## hydroxylated α-Al2O3(0001), with 15.3 bridging OH per nm², reaction O-H* + O-Hf(OH)3* → (O)2Hf(OH)2* + H2O (condensation; following O-H* + HfCl4 → O-HfCl3* + HCl and then O-HfCl3* + H2O → O-HfCl2(OH)* + HCl and then O-HfCl2(OH)* + H2O → O-HfCl(OH)2* + HCl and then O-HfCl(OH)2* + H2O → O-Hf(OH)3* + HCl; the grafted Hf is bonded to one O and two OH of the surface), 1.37 nm² cell
rev-vdW-DF2//r²SCAN+rVV10 results
remark: not checked against measurements; the path ends above the lowest product, and the step's own rise may be far lower
overall energy barrier including desorption (largest rise from any state to a later one): 1.56 eV

## Ir(C2H4)2(acetylacetonato) complex on Ir(211) pre-dosed with 2.2 B per nm², 1.82 nm² cell, acac: acetylacetonate
rev-vdW-DF2 results
remark: it may split as it lands
longest C-C bond length in the adsorbate: 1.51 Å
C–H bond distance in the adsorbate: 1.18 Å
longest Ir-O bond length in the adsorbate: 2.22 Å
longest C-O bond length in the adsorbate: 1.39 Å

## CoSi2 (cobalt disilicide) (space group Fm-3m, no. 225), random distribution of Zn on the Co sublattice, c = 5.8/100 per lattice site, or 17% relative to Co sites only
GGA-PBEsol results
minimum interatomic distance r_min for Zn-Zn pairs: 3.72 Å
shortest Zn–Co distance: 3.73 Å
shortest Zn–Si distance: 2.38 Å
minimum interatomic distance r_min for Co-Co pairs: 3.76 Å
shortest Co–Si distance: 2.20 Å
minimum interatomic distance r_min for Si-Si pairs: 2.52 Å

## F-43m phase of SiGe with Se-for-Si substitution at 6.25% of the Si positions (doping level 1.5×10²¹ cm⁻³), chemically ordered alloy, ordered neutral dopants, lattice constants fixed at pristine r2SCAN values, dopant site symmetry -43m, SOC neglected
HSE06 on r²SCAN geometries results
remark: not checked against measurements; its carriers are neither clearly free nor bound
energy of the L valley above the CBM (undoped): 0.426 eV